First-principles data

With r²SCAN, we obtain for Sn4GeSi7 (Cm) (+1% uniaxial strain along [010]) a calculated band gap of 0.00 eV.